| compound | space group | theory | result | measured |
|---|---|---|---|---|
| AlSr3As3 | No. 64 | HSE06 | calculated energy gap 1.58 eV | - |
| inverse spinel Fe2NiO4 | No. 74 | r2SCAN | formation energy per atom -1.59 eV per atom | Fe2NiO4 (cubic, Fd-3m): formation enthalpy -1077 kJ/mol |
| Zr3Sc2N4 | No. 164 | r2SCAN, from the optical spectrum | plasma frequency of the Drude term 2.81 eV | - |
| Sr2SCl2 | No. 166 | Boltzmann equation in r2SCAN+rVV10 | ratio of coherence conductivity κc to total lattice thermal conductivity κL at 300 K (BTE with the r2SCAN functional) 2.88 %; ratio of κL in the most conductive direction to that in the least conductive at 300 K (Boltzmann transport, r²SCAN) 4.74; κ_lat along the lowest-conductivity axis (T = 300 K, BTE, r²SCAN) 0.99 W/mK; average phonon linewidth-to-frequency ratio at 300 K from the Boltzmann transport equation with r2SCAN 2.02 %; direction-averaged lattice thermal conductivity κL at 300 K from dispersion-corrected r2SCAN 3.47 W/mK | - |